Calculations on Hf_Ta (site 3 of 3) in Ta3Ti3C4Si2 (space group P3m1) (1/12 substitution) with r²SCAN yield a ΔE_sub of -0.4 eV.
With MACE-MPA-0 (machine-learned potential), we obtain for Cu_Au in AuSb2 (space group Pa-3) (1/8 substitution) a ΔE_sub of 0.5 eV.
With GGA-PBE, we obtain for Hf_Zr (site 1 of 2) in Zr2GeSiO8 (space group I-4) (1/4 substitution) (remark: doubtful) a ΔE_sub of -0.3 eV.
With MACE-MPA-0 (machine-learned potential), we obtain for Cd substituting for In in In (space group Im-3m) (1 in 32) a ΔE_sub of 0.1 eV.
With SCAN, we obtain for Bi_S in shandite Sn2Rh3S2 (space group R-3m) (1/8 substitution) (remark: doubtful: it includes the strain energy of another functional's geometry) a ΔE_sub of 2.0 eV.
Calculations on La substituting for Ba in Ba2CaWO6 (space group I4/m) (1 in 6) with GGA-PBEsol yield a ΔE_sub of 0.0 eV.
With MACE-MPA-0 (machine-learned potential), we obtain for Sn substituting for Sb in CaZn2Sb2 (space group P-3m1) (1 in 12) a ΔE_sub of 0.8 eV.
Calculations on Sn substituting for Ga in SrGaAl2Si (space group P-3m1) (1 in 8) with r²SCAN yield a ΔE_sub of -0.1 eV.
With GGA-PBE, we obtain for N_C in Si4CGe3 (space group P1) (1/4 substitution) (remark: doubtful: it includes the strain energy of another functional's geometry) a ΔE_sub of -1.5 eV.
Calculations on Li_Zn in In2ZnS4 (space group I41/amd) (1/4 substitution) with PET-OMat-S (machine-learned potential) yield a ΔE_sub of -0.4 eV.
Calculations on P_S in Ti2SeS (space group Pmm2) (biaxial ε∥ = +1.2% in (010) ∥ {11-20}_hex of the parent lattice, 1 of every 8) with GGA-PBE (remark: doubtful: it includes the strain energy of another functional's geometry) yield a ΔE_sub of 0.8 eV.
With optB88-vdW, we obtain for Se_Sb (next to 1 Si) in Sr3Si2Sb4 (space group C2/c) (1/16 substitution) (remark: doubtful: it includes the strain energy of another functional's geometry) a ΔE_sub of -1.1 eV.